DFT results

At the r2SCAN+rVV10 level, Ca3NF3 (space group Pm-3m) shows an E_f of -3.12 eV per atom. At the DFT-r2SCAN level, the (113̄) Sr₂ScInO₄F₂ surface (space group #14) shows a specific surface energy of 0.85 J m-2. According to DFT-r2SCAN, the (010) MgZn₂O₃ surface (space group #9) (remark: on (010), nearest to O and Zn) has a H₂ dissociation barrier starting from the gas-phase molecule at the r2SCAN level of 0.04 eV, an activation barrier Ea for H₂(ads) dissociation calculated with the r2SCAN functional of 0.26 eV and an ETS(H₂ dissociation, r²SCAN) of 0.04 eV. At the DFT-r2SCAN level, the (110) Li₂RuAl surface (space group #216) shows an electron work function of 3.80 eV.